Computed values

[PET-OMat-S (machine-learned potential)] GeMoCSn (Pmm2, #25) (remark: without LO-TO splitting): ω_max(Γ) = 586 cm-1
[DFT (LDA)] ordered Hf0.5Zr0.5H2 (Fd-3m, #227) (remark: doubtful: it includes the strain energy of another functional's geometry): heat of formation = -0.72 eV/atom
[DFT (PBE)] HfSi5N8 (R-3m): elastic tensor component C13 = 105.3 GPa, elastic tensor component C33 = 484.4 GPa, elastic tensor component C44 = 176.2 GPa
[MACE-MPA-0 (machine-learned potential)] HfZrGe2O8 (I-4), +1% biaxial strain in the (100) plane: volume per atom = 10.8 A^3/atom